Compound & Space group & System & Method & Remark & Result \\
\hline
ZrTeS4 & P2/m & +1.8% shear strain between [100] and [010] & HSE06+D3 & - & average nearest-neighbour interatomic distance 2.575 Å; shortest Zr–neighbor distance in the first coordination shell 2.566 Å; longest Zr–X distance (X = first-shell neighbor) 2.572 Å \\
Pb$_6$S$_7$Sn & R$\bar{3}$m & - & r2SCAN & - & computed minimum vertical band gap 0.482 eV \\
HgSe$_2$Zn & Cm & - & r²SCAN+SOC & - & atomic volume 25.7 Å³ per atom \\
In2Al3As5 & I-4m2 & at 1 GPa & r2SCAN & without LO-TO splitting & highest phonon wavenumber at q = 0 (without LO–TO splitting) 380 1/cm \\
Ga3AlSb3N & Pmm2 & - & r²SCAN+SOC & - & atomic volume 23.0 Å³ per atom \\
CaCrMnP2 & I-4m2 & - & PBEsol & - & bulk modulus 105 GPa \\
FeIr$_3$ & P6$_3$/mmc & - & r2SCAN & not the ground state & atomic volume 13.8 Å³ per atom \\
Al$_3$InP$_2$Sb$_2$ & Cm & - & r2SCAN & - & atomic volume 25.9 Å³ per atom \\